DFT results

compound  symmetry  case  theory  remark  ionization energy [eV]
trigonal LaMnSbO6  P312, No. 149  (11-20) slab, 5.1 Å film  hybrid DFT (HSE06)  -  7.71
Al2SbBi  -  (110) thin film, about 9 Å thick, with As for the outermost Bi  HISS  -  5.42
AlAsSiS  -  substitutional gallium impurity at the aluminum site (GaAl) in a sheet, 1 in 12  DFT (LDA)  doubtful  5.83
monoclinic tribarium tungstate  C2/m, No. 12  (010) slab, 12.1 Å film  DFT-PBEsol  -  4.76
orthorhombic KLiO  Cmce, No. 64  (001) slab, 12.8 Å film  DFT-PBEsol  -  4.15
MnGe4Se5  I4  (110) surface, 12.3 Å film  DFT (r2SCAN)  -  4.50
GdPdBi  F-43m  (110) surface, 4.7 Å film  hybrid DFT (HSE06)  -  3.44
monoclinic In5S7  C2/m, No. 12  (110) slab, 7.2 Å film  r²SCAN+SOC  -  5.25